Computed values

crystal, case, functional, remark, TS energy relative to separated reactants [eV], activation energy from the adsorbed state [eV], "reaction energy with the products still adsorbed, referenced to the separated reactants [eV]", "reaction energy including product desorption, relative to the separated reactants [eV]"
amorphous TiO2 surface bearing 4.1 OH groups per nm², "reaction O-H* + Ti(NMe2)4 → O-Ti(NMe2)3* + HNMe2 (Ti(NMe2)4 = tetrakis(dimethylamido)titanium) at a full inhibitor layer of bis(dimethylamino)dimethylsilane (bound by SiMe2(NMe2)2 + H* → SiC4H12N* + C2H7N; 2.0 per nm²), surface cell area 1.46 nm²", r2SCAN+rVV10, not checked against measurements; one patch of a glass that a learned potential made, -0.51, 0.36, -0.83, -0.89